| formula | case | method | remark | shortest Si-Co bond distance [Å] | length of the longest silicon–cobalt bond [Å] | shortest Si-Si bond distance [Å] | length of the longest silicon–silicon bond [Å] | Si(surface)-N(adsorbate) bond distance [Å] |
|---|---|---|---|---|---|---|---|---|
| clean CoSi2(111) with the surface stacking sequence Si/Co/Si | surface Si atom (bonded to 3 Co and 2 Si, and to N of the adsorbate; 0.1 Å above the adsorbate-free surface's top heavy atom) beside intact adsorbed Sn(NMe2)4, surface concentration Γ = 0.91 nm⁻² | r²SCAN+rVV10 | partly dissociated, with a bond stretched by over 18%; at best metastable, as a reacted form is lower | 2.25 | 2.33 | 2.51 | 2.57 | 1.86 |